BaMoO3(SeO3) in P2_1/c, (011) surface, terminated by O over a half-occupied layer of O and O, from the bulk band edges
functional: DFT (r2SCAN)
EA: 3.58 eV

D022 HfGa3
functional: DFT (r2SCAN)
N(E_F) including spin-orbit coupling: 0.24 per eV per atom

(100)-oriented Sr2Sn surface in Pnma, terminated by Sr over Sr, from the bulk band edges
functional: hybrid DFT (HSE06)
IP: 2.30 eV

(001)-oriented γ-Ti3O5 surface in C2/c, terminated by a half-occupied layer of Ti over O, O, Ti and O
functional: DFT (r2SCAN)
WF: 3.83 eV

(001)-oriented CaGa2S4 surface in Fddd, terminated by a half-occupied layer of Ca over S, Ga2S2, S, Ca and S, from the bulk band edges
functional: hybrid DFT (HSE06)
EA: 1.41 eV

diamond-cubic Ge, defect pair of a substitutional C dopant and interstitial H
functional: DFT (r2SCAN)
ε(-/0) − E_v: 0.33 eV

SrRhGe3 in I4mm, (001) surface, ending in Rh over 2 Ge
functional: DFT (r2SCAN)
WF: 4.60 eV

(11-3)-oriented Zn2TeSe surface in Cm, terminated by Zn2TeSe over Zn2TeSe, from the bulk band edges
functional: r²SCAN+rVV10
IP: 5.49 eV

stannite Cu2HgGeS4 in I-42m, Al substituting for Ge
functional: r²SCAN with HSE06 band edges
ε(-/0) − E_v: 0.04 eV
E_c − ε(-/0): 1.05 eV

FeVSe2 in P2_1/c
functional: hybrid DFT (HSE06)
calculated E_g (1L): 1.01 eV

RbPrTe4 in P4/nbm, (101) surface, ending in Te over Te and RbPr
functional: r²SCAN+rVV10
remark: 4f levels left out
bulk CBM minus lowest unoccupied surface-state energy: 0.20 eV
scalar surface stress ½ Tr f (positive if tensile): 0.0 N/m

MgNi4O5(O2)2 in P2/c
functional: DFT (r2SCAN)
mean atomic volume: 12.2 Å³ per atom

(10-10)-oriented Ca3AuAl3Si2 surface in P-62m, terminated by Ca over Si
functional: DFT (r2SCAN)
change in distance of the outermost Ca atoms from the slab midplane on relaxation: 0.03 Å

(001)-oriented TmRuGe surface in Pnma, terminated by Tm over Ge
functional: DFT (r2SCAN)
scalar surface stress ½ Tr f (positive if tensile): 2.2 N/m

CsAgO in I4/mmm, Ag on Cs's site, in the growth that favours it most
functional: r²SCAN+rVV10 with HSE06 band edges
remark: further charges may be stable
defect formation energy at mid-gap: 1.47 eV

W0.5Fe0.5 in Im-3m, randomly mixed alloy
functional: DFT (r2SCAN)
average W–W nearest-neighbor distance: 2.66 Å
mean first-shell distance R for W–Fe pairs: 2.63 Å
average Fe–Fe nearest-neighbor distance: 2.58 Å